Computed values

Formula; Symmetry; System; Theory; Remark; Result; observed
CoSbTe; P2_1/c, monoclinic; -; PBEsol+DMFT; -; "largest lasting moment of a d shell in the paramagnet 0.100 μB; largest instantaneous moment of a d shell 1.330 μB; mass enhancement of the quasiparticles 1.245"; -
magnesium yttrium nitride (MgY2N); P6_3/mmc, hexagonal; -; optB88-vdW; -; density of states within about 0.4 eV of the Fermi level 0.850 states/eV per atom; -
GeO2(010) surface; Pna2_1, orthorhombic; 14.3 Å thick; HSEsol; -; computed smallest direct gap 4.013 eV; bulk GeO2 (rutile, P42/mnm): band gap 4.68 eV
La2PtZn3Ga4; P-4m2; neutral Zn-on-La antisite, 30-atom cell; hybrid DFT (HSE06); -; density of states within about 0.4 eV of the Fermi level 0.343 states/eV per atom; -
intermetallic RbK2Bi; P-6m2, hexagonal; Sr(K) (next to 3 Bi and 6 K), 1 of 12 replaced; hybrid DFT (HSE06); doubtful: the moment doesn't fit the electron count, so bands are partly filled on this k-mesh; "computed gap between filled and empty levels 0.000 eV; net spin moment of the cell 0.750 μB; largest spin moment on one atom 0.080 μB"; -
niobium gallium carbide (Nb3GaC); Cmcm, orthorhombic; neutral V(Nb) (15-fold site), 30 atoms per supercell, pure elements as reference; PET-OMat-S (machine-learned potential); -; formation energy 3.4 eV; -
Ca2In2Bi3; -; (001) film, about 10 Å thick ({0001} on the underlying hexagonal axes), with Tl for the outermost In; DFT (PBEsol); -; work function 3.9 eV; -
copper germanide (Cu3Ge); P6_3/mmc, hexagonal; (10-11) surface, 12.2 Å thick; r2SCAN+rVV10; -; surface energy 1.6 J/m2; -
MgRuCoGe; F-43m; neutral Ge-on-Ru antisite, 32-atom cell, from the pure elements; DFT (PBEsol); -; formation energy 1.2 eV; -
VIrO5; C2/c; neutral Ir vacancy, 28-atom cell; r2SCAN+D3(BJ); -; "density of states within about 0.4 eV of the Fermi level 0.313 states/eV per atom; spin polarisation near the Fermi level -17.35 %; net spin moment of the cell 2.912 μB; largest spin moment on one atom 0.737 μB"; -
manganese palladium oxide (MnPdO4); -; F(O) (next to 2 Mn and 1 Pd) in a sheet, 1 of 24 replaced; DFT (r2SCAN); not the ground state; "lattice constant a 2.939 Å; lattice constant b 5.158 Å; height between the outermost atoms 2.198 Å; mean distance from the doped site to its 3 nearest neighbours 2.122 Å; change in area per atom 0.803 %"; -
rock salt PuBi(110) surface; -; 6.7 Å thick; PBEsol+SOC; not the ground state; "density of states within about 0.2 eV of the Fermi level 3.883 states/eV per atom; largest spin moment on one atom 5.016 μB; largest orbital moment on one atom, in size 2.926 μB"; -
intermetallic TaMoIr2; P4/mmm, tetragonal; neutral V(Ir), calculated in a cell of 32 atoms; DFT (r2SCAN); -; "mean outward shift of the defect site's first shell of neighbours -0.004 Å; largest shift of a host atom 0.099 Å"; -
Mg5PtZn4; P4/mmm; Al substituting for Mg (next to 6 Mg and 8 Zn), 1 in 20; rev-vdW-DF2; doubtful; density of states within about 0.4 eV of the Fermi level 0.288 states/eV per atom; -
zirconium molybdenum tungsten oxide (ZrMoWO8); P3m1, trigonal; -; r2SCAN+D3(BJ); doubtful: it relaxed to a cell whose proportions differ from the given one's by over 8%; volume 16 Å³/atom; -
GaAlAsSb; R3m, rhombohedral; -; PET-MAD-S 1.6 (machine-learned potential); -; volume 26 Å³/atom; -
copper zinc oxide (Cu5ZnO8); F-43m, cubic; -; DFT (r2SCAN); -; lattice constant a 8.243 Å; -
intermetallic TiIn2(100) surface; Cmmm, orthorhombic; 6.3 Å thick; DFT (r2SCAN); -; "mean distance to the nearest neighbour 2.968 Å; distance between the film's outermost nuclei 4.818 Å; shortest distance between two atoms 2.873 Å"; -
Ga7P2As4Sb; R3m, rhombohedral; Pb(Ga) (site 3 of 7), 1 of 21 replaced; rev-vdW-DF2; doubtful; "net spin moment of the cell 0.001 μB; largest spin moment on one atom 0.000 μB"; -
pyrite-type PdN2; -; neutral H(i), 48-atom supercell, Pd-rich conditions; DFT (PBEsol); -; formation energy 1.4 eV; -
intermetallic Ta5Nb4Pt; P4/mmm, tetragonal; -; r2SCAN+SOC; doubtful: it includes the strain energy of another functional's geometry; formation energy -0.1 eV/atom; -
Na2Sb2Se3S; Pm, monoclinic; -; hybrid DFT (HSE06); -; computed band gap 1.3 eV; -
Ni2AuZn; P4/mmm; neutral Au vacancy, 32-atom cell; DFT (PBEsol); -; "density of states within about 0.4 eV of the Fermi level 1.092 states/eV per atom; spin polarisation near the Fermi level -24.00 %; net spin moment of the cell 3.641 μB; largest spin moment on one atom 0.237 μB"; -
yttrium rhodium gallium silicide (YRh2GaSi); P4/nmm, tetragonal; neutral Ga(i), 30 atoms per supercell, pure elements as reference; DFT (r2SCAN); -; formation energy 2.4 eV; -